Crystal, Space group, Case, Theory, Result
Au8Ag, I4/mmm, "(110) surface, 12.2 Å film", HSE, calculated band gap 0.0 eV
double perovskite CoFeLa₂O₆, R3̄, -, PET-OMat-S+D3(BJ) (machine-learned potential), lowest optical phonon at the zone centre (negative if imaginary) 66.07 cm⁻¹
Fe₂GePdPtSi, P4mm, -, LAK, magnetic moment 0.7 μB per atom
GaOPS₃, P1, -, MACE-MPA-0 (machine-learned potential), formation energy -0.8 eV per atom
BaAsF, Cmcm, "(001) surface, 10.8 Å film", GGA-PBEsol, surface energy 0.5 J/m²
C₃N₂Ti₆, C2/m, -, r²SCAN, volume 11 Å³ per atom
As₂Ga₇InSb₆, P1, "neutral Ga-site vacancy (site 1 of 7), supercell size: 32 atoms, reference: pure elements", PET-MAD-S 1.6 (machine-learned potential), formation energy 2.6 eV
Se₄Ti₅, I4/m, -, WC, density of states within about 0.4 eV of the Fermi level 0.786 states/eV per atom
FeIrNbNi, Pmmm, "Li at the Ni position, site fraction 1/8", r2SCAN+rVV10, density of states within about 0.4 eV of the Fermi level 0.486 states/eV per atom; spin polarisation near the Fermi level -37.06 %; net spin moment of the cell 13.85 μB; largest spin moment on one atom 2.473 μB
Al₅Cu₇Ti, C2, "neutral Al-site vacancy (next to 5 Al, 8 Cu and 1 Ti), 26-atom simulation cell", GGA-PBEsol, density of states within about 0.4 eV of the Fermi level 0.454 states/eV per atom
CdMg₂Se₂Te (1 0 0), Cmc2₁, slab thickness = 19.6 Å, r²SCAN, ionization energy 6.1 eV
WV2O6, P42/mnm, "N substituting for O (site 2 of 2), 8.33% N", r²SCAN, density of states within about 0.4 eV of the Fermi level 0.328 states/eV per atom; spin polarisation near the Fermi level 99.54 %; net spin moment of the cell 7 μB; largest spin moment on one atom 1.517 μB